Calculated properties

orthorhombic CdSr2PAs(110) slab (No. 36), 12.6-Å-thick slab | HISS+SOC | ionization potential 3.18 eV
monoclinic HgCsBrI2(100) slab (No. 11), 7.8-Å-thick slab | DFT-PBEsol | ionization potential 5.74 eV
tetragonal AuCuCs2I6(100) slab (No. 139), 8.1-Å-thick slab | DFT-r2SCAN | ionization potential 6.09 eV
scheelite strontium tungsten oxide(101) slab (No. 88), 14.8-Å-thick slab | vdW-DF-C09 | ionization potential 5.69 eV